First-principles data

We ran DFT (r2SCAN) on Ti4Ni7AgAl4 in P-43m (remark: doubtful) and found that its energy relative to the composition-weighted average of TiAg2Al and TiNi2Al in their Fm-3m forms is 33.10 meV/atom. We ran hybrid DFT (HSE06) on Ag3Al4Ni5Ti4 in P-43m, No. 215 (remark: doubtful) and found that its energy relative to the composition-weighted average of TiAg2Al and TiNi2Al in their Fm-3m forms is 56.66 meV/atom.